an overlayer of C₆H₆ on Al-terminated Al₃Ti(110) (periodic surface cell of 1.4 square nanometres) was studied in rev-vdW-DF2 (remark: not checked against measurements), where its mean adsorption energy per adsorbate at 0.7 per nm² (negative values mean binding) equals -0.51 eV, its mean adsorption energy per adsorbate at 1.4 per nm² (negative values mean binding) equals -0.51 eV and its mean adsorption energy per adsorbate at 2.1 per nm² (negative values mean binding) equals -0.50 eV.